Calculated properties

crystal & space group & case & theory & remark & result \\
\hline
monoclinic CaPd$_{4}$Au$_{8}$ & C2/m & neutral antisite Ca on the Pd sublattice (CaPd), 26-atom simulation cell, with respect to the elemental phases & HSE06 & doubtful: it includes the strain energy of another functional's geometry & defect formation energy -0.52 eV \\
Fr4Mg2SeS3 & Cm & - & PBEsol & - & energy of formation -1.24 eV/atom \\
trigonal Ga$_{3}$Se$_{2}$S & P3m1 & As dopant on a Se site (AsSe) (site 4 of 4), sublattice concentration 1/12 & r2SCAN+D3(BJ) & - & substitution energy 1.75 eV \\
tetragonal Ti$_{4}$Pd$_{5}$Zn & P4/mmm & - & WC & - & density of states within about 0.4 eV of the Fermi level 1.031 states/eV per atom \\
trigonal MgZn$_{5}$S$_{3}$Te$_{3}$ & P3m1 & neutral antisite Zn on the Te sublattice (ZnTe) (site 3 of 3), 36-atom supercell & PBEsol & doubtful: the moment doesn't fit the electron count, so bands are partly filled on this k-mesh & net spin moment of the cell 1.878 μB; largest spin moment on one atom 0.210 μB \\
PbMn2Br6 & C2/m & - & SevenNet-0+D3(BJ) (machine-learned potential) & - & volume 29.6 Å³/atom \\
hexagonal TiCoSi & P$\bar{6}$2m & Ni dopant on a Co site (NiCo), sublattice concentration 1/9 & r2SCAN+rVV10 & - & density of states within about 0.4 eV of the Fermi level 0.624 states/eV per atom \\
orthorhombic Mg$_{7}$BeC$_{16}$ & Immm & well-separated dopants & SCAN & doubtful: it includes the strain energy of another functional's geometry & interaction energy of the pair (negative for attraction) 1.604 eV \\
rhombohedral BiFeO3 & R3c & Mn substituting for Bi, 1 in 6 & r2SCAN & - & net spin moment of the cell 4 μB; largest spin moment on one atom 3.898 μB \\
trigonal ordered Na$_{0.5}$Li$_{0.5}$BeP & P$\bar{3}$m1 & - & MS1 & - & volume 15.4 Å³/atom \\
tetragonal Co$_{3}$Al$_{2}$Si & P4/mmm & (110) surface, 7.9 Å thin film & r2SCAN & - & work function 4.98 eV \\
orthorhombic TiNb$_{3}$B$_{4}$ & Pmm2 & Ga dopant on a B site (GaB) (site 4 of 4), sublattice concentration 1/16 & OFR2 & - & density of states within about 0.4 eV of the Fermi level 0.306 states/eV per atom \\
orthorhombic FeSeO$_{4}$ & Pmn2$_{1}$ & N dopant on an O site (NO) (site 1 of 3), x_N = 6.25% & HISS & not the ground state & calculated gap between filled and empty levels 3.336 eV; net spin moment of the cell 17 μB; largest spin moment on one atom 4.000 μB \\
hexagonal Y$_{2}$RhSi$_{3}$ & P6$_{3}$/mmc & Lu dopant on an Y site (LuY) (next to 12 Si), sublattice concentration 1/8 & LDA & - & density of states within about 0.4 eV of the Fermi level 0.325 states/eV per atom \\
In3AlO6 & P-6m2 & (11-20) surface, 5.1 Å film & r2SCAN+rVV10 & - & ionization energy 6.08 eV \\
SrTaF7 & P21/m & - & r2SCAN+rVV10+SOC & - & calculated band gap 6.26 eV \\
monoclinic Fe$_{2}$S$_{3}$N & Pm & - & r2SCAN & - & energy of mixing from FeN2 and FeS2 in the Pnnm structure 200.4 meV/atom; Poisson's ratio (Hill average) 0.193; longitudinal speed of sound in a polycrystal 8.072 km/s; transverse speed of sound in a polycrystal 4.978 km/s; elastic Debye temperature 712.1 K \\
cubic Li$_{2}$CdSb & Fm$\bar{3}$m & (110) surface, 4.7 Å thin film & MS-PBEl & - & density of states within about 0.2 eV of the Fermi level 0.384 states/eV per atom \\
tetragonal Ba$_{4}$LaO$_{5}$ & I4 & (100) surface, 17.1 Å thin film & PBEsol & - & work function 2.36 eV \\
orthorhombic ordered ZrIn$_{0.5}$Al$_{0.5}$ & Pmmm & (110) surface, 10.0 Å thin film & PBEsol & - & work function 4.20 eV \\
tetragonal HfVTa$_{4}$Si$_{4}$ & P4/m & - & r2SCAN & - & density 11.38 g/cm³; mean distance to the nearest neighbour 2.518 Å; lattice constant a 6.658 Å; lattice constant c 3.506 Å; mean distance from V to its 4 nearest neighbours 2.572 Å; mean distance from Hf to its 4 nearest neighbours 2.670 Å \\
rhombohedral ordered Sn$_{0.1}$Si$_{0.4}$Ge$_{0.5}$ & R3m & - & r2SCAN & - & lattice constant a 3.998 Å; lattice constant c 49.12 Å \\
monoclinic ZrTi$_{2}$Al$_{5}$ & C2/m & neutral missing Al atom (VAl) (next to 6 Al, 4 Ti and 2 Zr), 32-atom supercell & PBEsol+DMFT & - & largest lasting moment of a d shell in the paramagnet 0.350 μB; largest instantaneous moment of a d shell 1.681 μB \\
Zn4In4GaGe3 & P1 & - & HSE06 & - & volume 20.5 Å³/atom \\